Task: estimate the r²SCAN result for the (Ge_Si–P_Si) defect complex in β-silicon nitride (P63/m) (net charge +1 e) (remark: such values missed their lab check).
Answer: defect-induced change in the 1s binding energy of one nitrogen atom 2.9 Å from the center of the defect (initial-state model, relative to the perfect crystal) 1.47 eV, defect-induced change in the 1s binding energy of one nitrogen atom 3.0 Å from the center of the defect (initial-state model, relative to the perfect crystal) 0.64 eV, initial-state Si 2p core-level shift (CLS) in binding energy vs. pristine bulk, mean over 2 atoms 3.6 Å from the defect centre 0.69 eV, silicon 2p initial-state core-level shift (CLS) in binding energy with respect to the pristine crystal, for the one atom with the lower value among 2 inequivalent types 3.9 Å from the center of the defect 0.33 eV, Si 2p BE(defective) − BE(pristine), initial state only, single atom, higher-valued of 2 kinds of site at 3.9 Å from the defect centre 0.70 eV and defect-induced change in the 2p binding energy of one silicon atom 4.2 Å from the center of the defect (initial-state model, relative to the perfect crystal) 0.33 eV